{"compound": "Cr2Tl", "space_group": "I4/mmm", "system": "+0.5% uniaxial strain along [001]", "method": "LDA", "remark": "without LO-TO splitting", "highest Γ-point phonon frequency [1/cm]": 340}
{"compound": "CrAu4", "space_group": "I4/m", "system": "FM", "method": "rSCAN", "magnetic moment per atom [μB per atom]": 0.83}
{"compound": "Au3Ga", "space_group": "Pm-3m", "method": "PET-OMAD-S (machine-learned potential)", "formation energy [eV per atom]": -0.06}
{"compound": "Mg2Cl3Br", "space_group": "P3m1", "method": "PBE+D3(BJ)", "K0 [GPa]": 21}
{"compound": "CdIn", "space_group": "Cmmm", "method": "rev-vdW-DF2", "calculated energy band gap [eV]": 0.00}
{"compound": "MoV3O8", "space_group": "C2/m", "method": "TPSS", "N(E) within ~0.4 eV of EF [states/eV per atom]": 0.503, "degree of spin polarisation around EF [%]": 75.22, "maximum atom-resolved spin moment [Bohr magnetons]": 1.402}
{"compound": "Cd2SeSO8", "space_group": "Amm2", "method": "PBEsol", "volume [Å³ per atom]": 13.8}
{"compound": "Al2TaNbO8", "space_group": "Cm", "method": "PBE", "volume [Å³ per atom]": 12.1}